Calculated properties

Q: What does DFT (PBE) give for CNNb2 (space group No. 12) (ε_biax = -1.5% in the (001) plane)?
A: The V/N is 10.8 A^3/atom.

Q: What does PET-OMat-S (machine-learned potential) give for TiCrMo2N4 (space group P3m1) (at 2.5 GPa)?
A: The V/N is 9.5 A^3/atom.